DFT-r2SCAN predicts that a neutral Ba interstitial in Ba2IrO4 in I4/mmm (35-atom cell, from the pure elements) (remark: doubtful) has a formation energy E_f of 1.92 eV.

DFT-PBEsol predicts that a neutral vacancy on the zinc sublattice (site 2 of 2) in MgZn2Te3 in P-4m2, #115 (pure-element reservoirs, 24-atom supercell) has a formation energy E_f of 2.42 eV.

PBE+D3(BJ) gives a neutral vacancy on the bismuth sublattice in BiSbSeTe2 in R3m, #160 (biaxially strained by +2.4% in the (0001) plane, supercell of 35 atoms, pure-element chemical potentials) a formation energy E_f of 2.66 eV.

WC gives a neutral vacancy on the arsenic sublattice in Ni2AsSb in P-6m2, #187 (pure-element reservoirs, 32-atom supercell) (remark: doubtful: it includes the strain energy of another functional's geometry) a formation energy E_f of 1.81 eV.

SevenNet-l3i5 (machine-learned potential) predicts that a neutral interstitial copper atom in Ge7C in P-43m, #215 (32-atom simulation cell, Ge-rich chemical potentials) has a formation energy E_f of 0.38 eV.

PBE+D3(BJ) gives a neutral Li interstitial in Al3InP4 in P-43m (32-atom cell, from the pure elements) (remark: doubtful: it includes the strain energy of another functional's geometry) a formation energy E_f of 0.49 eV.

PW91 gives neutral germanium on the arsenic site in Ge3As4 in P-43m, #215 (28-atom simulation cell, Ge-rich chemical potentials) (remark: doubtful: it includes the strain energy of another functional's geometry) a formation energy E_f of 0.68 eV.

PET-MAD-S 1.6 (machine-learned potential) predicts that neutral palladium on the platinum site in PtPdTe4 in P21/c, #14 (pure-element reservoirs, 24-atom supercell) has a formation energy E_f of -0.16 eV.

DFT-r2SCAN gives a neutral interstitial oxygen atom in hexagonal sodium antimonide (24-atom simulation cell, Na-rich chemical potentials) a formation energy E_f of -2.21 eV.

DFT-PBE gives neutral germanium on the silicon site (site 3 of 8) in SnGe3Si8 in P3m1, #156 (pure-element reservoirs, 36-atom supercell) a formation energy E_f of -0.02 eV.

DFT-PBE gives a neutral magnesium interstitial in Mg2HgZn2Te5 in Cm, #8 (pure-element reservoirs, 30-atom supercell) a formation energy E_f of 0.52 eV.

SevenNet-0 (machine-learned potential) predicts that a neutral titanium interstitial in BaTi2As2O in P4/mmm, #123 (pure-element reservoirs, 24-atom supercell) has a formation energy E_f of 1.05 eV.

DFT-r2SCAN predicts that a neutral interstitial copper atom in LuNiP in F-43m, #216 (pure-element reservoirs, 24-atom supercell) (remark: doubtful: it includes the strain energy of another functional's geometry) has a formation energy E_f of 2.31 eV.

revPBE+D3(BJ) gives a neutral vacancy on the cadmium sublattice in CdZn3O4 in P3m1, #156 (pure-element reservoirs, 32-atom supercell) (remark: doubtful: it includes the strain energy of another functional's geometry) a formation energy E_f of 4.94 eV.

DFT-r2SCAN gives a neutral S interstitial in Cd2MgZnS3Te in Pm (32-atom cell, from the pure elements) a formation energy E_f of 1.31 eV.

SevenNet-0 (machine-learned potential) predicts that a neutral vacancy on the tantalum sublattice in magnesium tantalate (MgTa2O6) in Pmn21, #31 (pure-element reservoirs, 36-atom supercell) has a formation energy E_f of 16.49 eV.